gadolinium protactinium oxide GdPaO$_4$ (Pmmn) | HSE06 hybrid DFT | calculated minimum vertical gap between the valence and conduction bands: 4.72 eV
Sn2TaF9 (P-3m1) | r2SCAN+rVV10 | mass per unit volume: 4.79 g/cc | energy relative to the most stable decomposition products: 24 meV/atom | cohesive energy E$_c$: 4.91 eV/atom
Li3La2As3 (P63/mcm), (11-21) surface | r2SCAN meta-GGA | r2SCAN E$_{ads}$(NH$_3$, molecular): -0.89 eV
BaSrPt (R3m) | r2SCAN+rVV10 | energy barrier for interlayer sliding: 1.54 meV Å⁻² | energy barrier for interlayer sliding at the more resistant gap if two exist: 1.54 meV Å⁻²
rubidium potassium silicide RbKSi$_2$ (P-42c) | r2SCAN meta-GGA | formation energy: -0.13 eV/atom
La$_2$Pt$_4$Ge$_3$P (Pm) | r2SCAN meta-GGA | magnetization M: 0.00 μ_B/atom
Ba3FeMo2O12 (C2/c) | r2SCAN meta-GGA | site magnetic moment (max.): 1.28 Bohr magnetons | saturation magnetisation μ_0M_s: 0.00 T | lowest energy among non-FM spin configurations, referenced to FM: -2 meV per magnetic atom
NaCu$_4$Cd$_2$ZnGa$_4$ (P4/mbm), (001) slab | r2SCAN meta-GGA | work function: 3.66 eV